First-principles data

Calculations on SmNi3B2 (P6/mmm) with MACE-MPA-0 (machine-learned potential) (remark: doubtful: it relaxed to a cell whose proportions differ from the given one's by over 8%) yield a lowest Γ-point phonon frequency excluding acoustic modes (imaginary reported as negative) of 125.0 cm^-1.